DFT results

crystal	symmetry	method	⟨d⟩ from the Mg site to its 12 NNs [Å]
Cu4MgSn	C2/m	DFT-r2SCAN	2.745